First-principles data

Within binary-encounter-Bethe (BEB) theory on G0W0 levels//ωB97X-D3(BJ), gaseous Si(CH2tBu)(OMe)3 (name: trimethoxy(neopentyl)silane) (remark: not checked against measurements) is found to have an electron energy E_max at peak ionization cross section of 77 eV.

a Ge vacancy near the SiO2/strained Si0.75Ge0.25(001) interface (in-plane lattice parameter of Si) (Si0.75Ge0.25 side of interface 2, d = 6.1 Å, NN = 1 Ge + 3 Si) was studied in HSE06 hybrid DFT (remark: one site in one model; this method missed its lab check), where its isotropic 29Si hyperfine splitting constant of the atom bearing the most spin density, in the +1 charge state equals -275.3 MHz.

An O atom (bonded to 1 In and 3 Zn; 2.74 Å from the defect) at an O vacancy holding one H (charge +1; as H on metal; the missing O was bonded to 1 In and 2 Zn; nearest metals Zn at 1.9 Å, In at 1.9 Å, Zn at 2.4 Å, In at 3.4 Å and In at 3.5 Å) in amorphous In-Zn oxide (In:Zn = 2:1) was studied in LAK on r²SCAN geometries (remark: such values missed their lab check; a learned potential made the glass), where its C_Q (e²qQ/h) of ¹⁷O equals 3.72 MHz.

polar orthorhombic (Pca21) ZrO2 with Y on 6.25% of the cation sites and H on 3.12% of the anion sites (stress-free, one quasi-random Zr30Y2O62H2 cell) was studied in DFT (PBEsol) (remark: not checked against measurements), where its average high-frequency dielectric constant ε_∞ equals 5.46.

Within r²SCAN+rVV10, S-adsorbed Ru(10-10) (θ = 1.1 S/nm², initially adsorbate-free surface) (lateral cell area of 0.92 nm²) (remark: r2SCAN+rVV10's magnetism here may be an artefact) is found to have an initial mean Bader charge of surface Ru later bonded to 1 added S of -0.04 e, a final-state mean Bader charge of surface ruthenium bonded to 1 added S of 0.08 e, a mean interatomic distance, prior to modification, along the Ru–Ru back bonds that stay intact, for surface Ru binding 1 added S of 2.635 Å and a d_bb(Ru–Ru), mean over intact back bonds, after modification, surface Ru bonded to 1 added S of 2.655 Å.

Within DFT (PBEsol), diffusion of Cl along the Σ9 (114)[1-10] symmetric tilt grain boundary of fcc Rh (remark: the same calculation in r2SCAN missed its lab check) is found to have a segregation energy from the Rh lattice interior, most stable bulk site as reference (negative = stable segregation) of -0.82 eV.

An O atom (in C13H17HfO; bonded to C and Hf, and to Mo of the surface) of reacted Hf(MeCp)2Me(OMe) (split into C13H17HfO (on Mo and O) and CH3 (on Mo)) on (110) surface of molybdenum with a 2×1 superstructure of oxygen in threefold hollows at half-monolayer coverage (at a coverage of 0.55/nm²) was studied in r²SCAN ΔSCF on r²SCAN+rVV10 geometries (remark: not checked against measurements; other products may be lower), where its core-level O 1s binding-energy shift (relative to O bonded to C and Hf in gaseous Hf(MeCp)2Me(OMe), after adding the adsorbate-free surface's work function) equals 0.21 eV, its initial-state part of the O 1s shift (relative to O bonded to C and Hf in gaseous Hf(MeCp)2Me(OMe), after adding the adsorbate-free surface's work function) equals 2.24 eV and its final-state (screening) part of the O 1s shift (relative to O bonded to C and Hf in gaseous Hf(MeCp)2Me(OMe), after adding the adsorbate-free surface's work function) equals -2.03 eV.

the reaction Mo(CH3C(CH2)(CH3)N)((CH3)3CN)* → Mo((CH3)3CN)* + CH3C(CH2)(CH3)N* on Si-terminated Mo5Si3(110) was studied in rev-vdW-DF2 (remark: this method puts whole depositions too far uphill), where its ΔE of reaction with adsorbates at infinite separation equals 0.46 eV.